First-principles data

[PBE] cubic spinel cadmium indate, (001) plane strained biaxially by +0.8%: E_strained − E_unstrained = 0.677 meV atom⁻¹, half-trace of the in-plane stress tensor (compression negative) = 1.050 GPa
[PET-MAD-S 1.6 (machine-learned potential)] layered perovskite Sr2MoO4 (I4/mmm), -1.2% uniaxial strain along [110]: E_strained − E_unstrained = 0.814 meV atom⁻¹, longitudinal stress in uniaxial tension (+) or compression (−) = -1.638 GPa